Within rev-vdW-DF2, interstitial B at the coincidence interface of B20 CoSi(001) with two sheets of graphene (one solute atom per 0.77 nm², matched at 4:15 surface cells, rotated by 15°, graphene strained by 0.8% and -3%) (remark: not checked against measurements; an idealized interface, with no sites tried inside the graphene; the interface was relaxed in a higher electronic state) is found to have a ΔE_seg for the preferred segregation site, vs an interstitial site in bulk CoSi (<0 = bound) of -1.44 eV.